DFT results

1. TaBTe (space group R-3m): RPA@r2SCAN E_f -0.54 eV atom⁻¹
2. CuZr3N4 (space group I4/mmm): r2SCAN+D3(BJ)+SOC E_f -1.47 eV atom⁻¹